Formula	Space group	System	Theory	Remark	Result
orthorhombic hafnium dioxide	Pca2_1	Sr incorporated on the Hf sublattice next to Al incorporated on the Hf sublattice (Sr(Hf)–Al(Hf))	r²SCAN	the host may rearrange around Al_Hf–Sr_Hf(0); the host may rearrange around Al_Hf–Sr_Hf(-1)	charge-state transition level (0/−) referenced to the VBM 0.18 eV
elemental silicon	-	substitutional Sn next to substitutional S (Sn(Si)–S(Si))	r²SCAN	-	charge-state transition level (2+/+) referenced to the VBM 0.30 eV; charge-state transition level (+/0) referenced to the VBM 0.64 eV
orthorhombic CuMgVO4	Cmcm	Cu antisite on the Mg site (Cu(Mg))	HSE06	further charges may be stable	charge-state transition level (0/−) referenced to the VBM 1.42 eV; charge-state transition level (0/−) under the CBM 1.22 eV
monoclinic Ag6W3O8(TeO3)4	C2/c	vacant O site (Va(O)), on the 8f position with (x, y, z) = (0.21, 0.06, 0.34)	DD-RSH-CAM	further charges may be stable	charge-state transition level (2+/0) referenced to the VBM 2.54 eV; charge-state transition level (2+/0) under the CBM 2.44 eV